| formula | symmetry | functional | result |
|---|---|---|---|
| Mo3RhPt2 | Pmma | DFT (PBEsol) | compression modulus 304 GPa |
| K6Pd3Br4Cl8 | Amm2 | r2SCAN+rVV10 | shear modulus μ 10 GPa; Young's modulus E 24 GPa |
| Sc4Ta2N7 | I4/mmm | r2SCAN+rVV10 | calculated band-gap energy 0.00 eV |
| LuIn3O6 | P1 | DFT (r2SCAN) | formation energy per atom -2.34 eV per atom |
| Ca6Cu22Cd | Fm-3m | DFT (r2SCAN) | magnetic moment 0.00 μ_B/atom |
| Rh2SnTe | P2_1/c | r2SCAN+rVV10 | shear modulus μ 55 GPa; Young's modulus E 146 GPa |
| MgSeO4 | Cmcm | hybrid DFT (HSE06) | calculated smallest valence-to-conduction band separation at the same k-point 5.45 eV |
| Re3CoSi4 | R3 | DFT (r2SCAN) | magnetic moment 0.00 μ_B/atom |